Simulation summary

Task: estimate the r2SCAN meta-GGA result for CeU3Pu2N6 (space group C2/m).
Answer: Ce magnetic moment -0.55 μB

Q: What does r2SCAN+rVV10 give for C4H4N2O10V4Zn (space group Cmcm, no. 63)?
A: The V magnetic moment is 0.41 μB.

Task: estimate the r2SCAN+rVV10 result for Tl2Cu2MnTe4 (space group C2/m, no. 12).
Answer: Mn magnetic moment 4.07 μB

Q: What does r2SCAN meta-GGA give for Tl2SrCu2F7 (space group I4/mmm)?
A: The Cu magnetic moment is 0.42 μB.

Q: What does r2SCAN meta-GGA give for Fe5Co6Zn (space group Immm, no. 71)?
A: The Zn magnetic moment is -0.09 μB.

Q: What does r2SCAN meta-GGA give for MnCu5 (space group C2/m, no. 12)?
A: The Mn magnetic moment is 3.83 μB.

Q: What does r2SCAN meta-GGA give for Sr4YMg5 (space group P4/mmm, no. 123)?
A: The Y magnetic moment is 0.12 μB.

Q: What does r2SCAN meta-GGA give for LaY2Pt (space group Pnma, no. 62)?
A: The La magnetic moment is 0.08 μB and the Y magnetic moment is 0.08 μB.

Task: estimate the r2SCAN meta-GGA result for La3GdHf4O14 (space group R-3m).
Answer: Gd magnetic moment 6.84 μB

Q: What does r2SCAN meta-GGA give for Na2CuF4 (space group P21/c, no. 14)?
A: The Cu magnetic moment is 0.77 μB.

Task: estimate the r2SCAN meta-GGA result for Ba3Au4Sn2 (space group C2/m, no. 12).
Answer: Sn magnetic moment 0.04 μB

Q: What does r2SCAN meta-GGA give for CeYO2Te (space group I4mm, no. 107)?
A: The Ce magnetic moment is 0.91 μB.